| Crystal | Symmetry | Case | Functional | Remark | Net magnetic moment [μB per atom] |
|---|---|---|---|---|---|
| NbRu<sub>3</sub> | - | (0001) thin film, thickness ≈ 9 Å, Co substituted for the outermost Ru | HSE | - | 0.68 |
| MnAl<sub>2</sub>Ge | - | (001) thin film, thickness t ≈ 8 Å (ordered-cell indices), Ga substitution at the outermost Al sites | BEEF-vdW | - | 0.58 |
| CoNiGe | P-62m, hexagonal | (10-10)-oriented surface, 11.4-Å-thick slab | GGA-PBEsol | doubtful | 0.18 |
| FePd<sub>2</sub>Ni<sub>5</sub> | C2/m, monoclinic | - | r²SCAN | - | 0.90 |